Calculated properties

According to rev-vdW-DF2, MoOCl4 adsorbed on bare θ-TaN(0001), ending in Ta (coverage 1.12 per nm², reacted: split into MoCl2 (on Ta), O (on Ta) and 2 × Cl (on Ta), 1 Mo-O and 2 Mo-Cl bonds opened) (remark: the surface is metastable, as it has a lower form) has a shortest bond from adsorbate Mo to surface Ta of 2.48 Å.